DFT results

crystal & case & theory & remark & result \\
\hline
amorphous Si3N4 with 4.3 NH2/nm² and 4.3 NH/nm² & band of the Si-N stretch of NH2 bonded to Si (mixed with the wag of NH2 bonded to Si; the lower in wavenumber of 2 such; one mode per cell) at the reacting site before the step N-H* + SiMe3(NMe2) → N-SiMe3* + HNMe2, 1.2 nm² supercell & GGA-PBEsol & not checked against measurements; one small patch, and a learned potential made the glass & infrared intensity (per cell, field normal to the surface) 12 km/mol \\
hydroxylated α-cristobalite SiO2(101) (single silanols, 4.9 OH/nm²) & band of the O-H stretch of hydrogen-bonded OH bonded to Si (the lower in wavenumber of 2 such; one mode per cell) at the reacting site before the step O-Ru(C5H5)(CO)2* + H2O → O-Ru(OH)(CO)2* + CpH (earlier: RuCpEt(CO)2 binds at O-H and loses Et as C2H6), 1.6 nm² supercell & rev-vdW-DF2 & not checked against measurements & infrared intensity (per cell, field normal to the surface) 26 km/mol \\
bare Ge(100), with buckled dimers (p(2×2)) & band of the rock of CH3 bonded to C (mixed with the skeletal bend at N bonded to two C and Hf; skeletal bend at Hf bonded to two Ge and three N; the 3rd highest in wavenumber of 3 such; one mode per cell) at the reacting site after the step Hf(NEtMe)4 → Hf(NEtMe)3* + NEtMe*, 1.3 nm² cell & GGA-PBEsol & not checked against measurements; another conformer than in r2SCAN+rVV10; the product may have lower forms & infrared intensity (per cell, field normal to the surface) 4.5 km/mol \\
bare Mo(110) & band of the antisymmetric C-H stretch of CH2 bonded to C and three Mo (one mode per cell) at the reacting site before the step Et* → CH2=CH2* + H* (earlier: Et is adsorbed alone), 1.1 nm² cell & r2SCAN+rVV10 & not checked against measurements & infrared intensity (per cell, field normal to the surface) 0.0 km/mol \\
Si(001)-(2×1) surface terminated with hydrogen except at the reaction site & band of the rock of BH2 bonded to two Si (one mode per cell) at the reacting site after the step BH3(g) → BH2* + H* (at neighbouring atoms of two dimers in one row (bare Si and bare Si)), 2.4 nm² supercell & GGA-PBEsol & not checked against measurements; the product may have lower forms; rough, from few k-points & infrared intensity (per cell, summed over both in-plane directions) 100 km/mol \\
amorphous InGaZnO4 with a surface OH density of 6.9 nm⁻² & band of the antisymmetric Si-H stretch of SiH2 bonded to two O (one mode per cell) at the reacting site after the step O-SiH2(NEt2)* + H2O → O-SiH2(OH)* + HNEt2 (earlier: SiH2(NEt2)2 binds at O-H and loses NEt2 as HNEt2), 1.2 nm² supercell & rev-vdW-DF2 & not checked against measurements; one small patch, and a learned potential made the glass; the product may have lower forms & infrared intensity (per cell, field normal to the surface) 57 km/mol \\
clean Ru(0001) & band of the rock of CH3 bonded to Ru and Si (the 3rd highest in wavenumber of 3 such; 2 modes per cell) at the reacting site before the step SiMe3* → SiMe2* + Me* (earlier: SiMe3(NMe2) dissociates at its bond to NMe2), 1.0 nm² supercell & r2SCAN+rVV10 & not checked against measurements & infrared intensity (per cell, field normal to the surface) 0.0 km/mol \\
HfO2(-111) (monoclinic, hydroxylated, terminal OH 2.3/nm², bridging OH 2.3/nm²) & band of the symmetric C-H stretch of CH3 bonded to S (one mode per cell) at the reacting site after the step OH* + MeSO3H → O3SMe* + H2O, 1.3 nm² supercell & GGA-PBEsol & not checked against measurements; the product may have lower forms; rough, from few k-points & infrared intensity (per cell, summed over both in-plane directions) 0.6 km/mol \\
clean Ir(111) & band of the symmetric C-H stretch of CH3 bonded to Pt (3 modes per cell) at the reacting site after the step Pt(MeCp)Me3 → C9H15Pt* + H* (Pt(MeCp)Me3 dissociates at a C-H bond of the ring's methyl), 1.0 nm² supercell & GGA-PBEsol & not checked against measurements; the product may have lower forms & infrared intensity (per cell, field normal to the surface) 22 km/mol \\
4H-SiC(0001):H (1 H per top Si) & band of the bend of SiH bonded to three C (6 modes per cell) at the reacting site after the step Si-H* + SiMe3(NMe2) → Si-SiMe3* + HNMe2, 1.0 nm² supercell & r2SCAN+rVV10 & not checked against measurements; the product may have lower forms; less sure, as it couples to atoms that were held & infrared intensity (per cell, field normal to the surface) 0.3 km/mol \\
hydroxylated α-Al2O3(0001), with 15.3 bridging OH per nm² & band of the bend of OH bonded to two Al and Ru (the 3rd highest in wavenumber of 3 such; 2 modes per cell) at the reacting site after the step O-H* + Ru(EtCp)2 → O-Ru(EtCp)* + EtCpH, 1.4 nm² cell & GGA-PBEsol & not checked against measurements; the product may have lower forms; rough, from few k-points & infrared intensity (per cell, summed over both in-plane directions) 470 km/mol \\